DFT results

Compound, System, Theory, Remark, ⁹¹Zr quadrupole coupling constant C_Q [MHz], η, Site spin magnetisation (Voronoi-cell integration) [electrons], Spin-up minus spin-down s occupation in the atom's PAW sphere [electrons], Atomic p spin population ρ_p (PAW sphere) [electrons], N_d↑ − N_d↓ in the atom's PAW sphere [electrons]
m-zirconium oxide, "Cl–La defect pair (Cl(O)–La(Zr)), charge +1, spin 1/2, on the O site with 3 Zr at a mean 2.09 Å, about C1 symmetry, nucleus: Zr with 7 O at 2.06 to 2.26 Å, 2.26 Å from the atom with the most spin", HSE06, this charge is never the stable one, -32.4, 0.33, -0.007, -0.002, -0.001, -0.005